formula; symmetry; system; method; remark; result
O vacancy near the SiO2/4H-SiC interface on the polar basal-plane faces; -; 3.1 Å into the amorphous SiO2 from interface 1, the Si face (0001) of 4H-SiC against SiO2; HSE; "one site in one model; this method missed its lab check"; (+2/0) charge transition level above the VBM of 4H-SiC 0.63 eV
gallium mononitride (GaN); P6_3mc, no. 186; Ga-site Y at an a-type TED, Burgers vector 1/3⟨11-20⟩, line along [0001], glide plane (1-100), core structure: 8 ring, one defect per 10.4 Å of line; HSE06 on r²SCAN geometries; "the same calculation in r2SCAN missed its lab check in Si; the clean core has a lower form, which was corrected for; the core shifts or is rebuilt, so it depends on the defects' spacing"; dislocation binding energy of the defect with charge 0, positive if attractive 3.05 eV
tetragonal barium metatitanate; -; substitutional Ru impurity at the Ba site; r²SCAN; "the perfect host is probably unstable at 0 K; this charge state isn't settled"; Bader charge of the Ru atom in charge state +6 2.14 e
unfunctionalized NiAl(110); -; ordered monolayer of the thiol C11H22S (R-SH → RS* + ½ H2, R = undec-10-enyl), molecular coverage 3.46 nm⁻², 2 per periodic cell; rev-vdW-DF2; "this kind of calculation missed its lab check; such changes were mostly too negative"; coating-induced work function change -0.76 eV
amorphous In-Ga-Zn-O (In:Ga:Zn = 2:3:1); -; "O atom (neighbours Ga at 1.85 Å (which has 4 O), Ga at 1.86 Å (4 O), In at 2.13 Å (5 O); 3.92 Å from the defect) at an O vacancy (charge 0; the missing O was bonded to 1 In and 3 Ga; nearest metals In at 1.8 Å, Ga at 2.0 Å, Ga at 2.3 Å, Ga at 2.3 Å and Zn at 3.5 Å), 1 eV broadening applied, energy calibrant: measured ZnO peak"; r²SCAN with half a core hole; "not checked against measurements; a learned potential made the glass"; "maximum cross-section σ_max of the 1st of 2 O K-edge absorption peaks 1.29 Mb; O K-edge XAS intensity at the top of peak 2 of 2 (as a cross section) 1.23 Mb"
non-crystalline In-Zn oxide of metal composition In:Zn = 1:1; -; Zn atom (bonded to 4 O at 1.92 to 2.07 Å), defect-free, melt-quenched sample 5; r²SCAN; "such values missed their lab check; a learned potential made the glass; the sign means little, as η is near 1"; "⁶⁷Zn NMR quadrupolar coupling parameter C_Q -17.9 MHz; asymmetry ηQ of the quadrupole coupling tensor 0.98"
diamond cubic elemental silicon; -; defect pair of a C interstitial and a Zn substitutional, overall spin moment 1 μB when the defect charge is +1, 0 μB when it is 0; HISS; "it has rearranged away from the named sites; the same atoms are lower as another defect"; "configuration coordinate displacement ΔQ for the +1/0 transition 4.62 amu^½ Å; ΔR_max between charge states +1 and 0 0.49 Å"
amorphous Ga-Zn oxide (Ga:Zn = 1:2); -; "O atom (bonded to 1 Ga and 2 Zn; 2.83 Å from the defect) at interstitial H (charge +1; as a hydroxyl; nearest metals Ga at 2.4 Å, Zn at 2.4 Å, Zn at 2.5 Å, Zn at 2.9 Å and Zn at 3.0 Å)"; r²SCAN; "not checked against measurements; a learned potential made the glass; includes a lasting rearrangement of the glass; without the cell's charged background, about 0.2 eV higher per unit of positive charge; with the core hole its sign may differ"; "O 1s BE shift (initial state only) vs. mean O BE of the defect-free film 0.16 eV; initial-state O 1s core-level binding energy shift relative to the same atom in the defect-free structure 0.14 eV"
monoclinic gallium sesquioxide; -; defect pair of a substitutional Fe impurity at the Ga site and a substitutional C impurity at the O site, charge +3, spin 2, on the Ga site with 6 O at a mean 2.00 Å and the O site with 3 Ga at a mean 1.87 Å, about Cs symmetry, nucleus: O with 1 C at 1.29 Å and 1 Ga at 1.96 Å, 2.71 Å from the atom with the most spin, mean of 2 alike; HSE; the sign means little, as η is near 1; "¹⁷O CQ -7.75 MHz; asymmetry of the EFG tensor 0.94"
bare Pt(111); -; ordered monolayer of the thiol C10H5F17S (R-SH → RS* + ½ H2, R = 1H,1H,2H,2H-perfluorodecyl); optB88-vdW on rev-vdW-DF2 geometries; this kind of calculation missed its lab check; optimal packing density among 2.5, 3 and 3.75 (lowest energy per molecule) 2.50 molecules/nm²
transition state of the gas-phase protolysis Ni(CH2CHCH2)Cp + CH3CH2OH → Ni(CH2CHCH2)(CH3CH2O) + CpH; -; reaction path with 2S+1 = 1; ωB97X-D3(BJ); -; "absolute value of the imaginary frequency 891 cm⁻¹; Hirshfeld fragment charge (first reactant) 0.11 e"
diamond-cubic Ge; Fd-3m; vacancy of Ge next to interstitial O, net spin 1 μB at charge -1 and 0 μB at charge -2; DD-r²SCAN; such values missed their lab check; "E_opt (vertical), electron photoionization to the conduction band from charge -2 0.27 eV; vertical emission energy for radiative hole capture at charge state -2 0.43 eV; optical ionization energy (vertical) for hole detrapping from charge -1 0.67 eV"
non-crystalline In-Ga oxide of metal composition In:Ga = 2:1; -; "O atom (bonded to 2 In and 2 Ga; 4.00 Å from the defect) at interstitial H (charge -1; as H on metal; nearest metals Ga at 1.5 Å, In at 2.5 Å, Ga at 2.6 Å, Ga at 3.1 Å and In at 3.4 Å)"; HSE06 on r²SCAN geometries; "such values missed their lab check; a learned potential made the glass; usually not the lowest form at this charge; includes a lasting rearrangement of the glass"; C_Q(¹⁷O) 3.56 MHz
non-crystalline In-Zn oxide of metal composition In:Zn = 5:1; -; "O atom (bonded to 3 In and 1 Zn; 2.59 Å from the defect) at interstitial H (charge +1; as a hydroxyl; nearest metals In at 2.5 Å, In at 2.6 Å, In at 2.7 Å, In at 2.8 Å and In at 3.2 Å)"; HSE06 on r²SCAN geometries; "such values missed their lab check; a learned potential made the glass"; C_Q(¹⁷O) -2.23 MHz
amorphous In-Ga-Zn-O (In:Ga:Zn = 1:2:1); -; Ga atom (bonded to 5 O at 1.90 to 1.99 Å), defect-free, melt-quenched sample 6; r²SCAN; "such values missed their lab check; a learned potential made the glass"; "NQCC C_Q for Ga-71 -13.3 MHz; asymmetry ηQ of the quadrupole coupling tensor 0.84"
non-crystalline In-Zn oxide of metal composition In:Zn = 2:1; -; Zn atom (bonded to 4 O at 1.94 to 1.99 Å), defect-free, melt-quenched sample 3; HSE06 on r²SCAN geometries; "such values missed their lab check; a learned potential made the glass"; ⁶⁷Zn NMR quadrupolar coupling parameter C_Q -9.1 MHz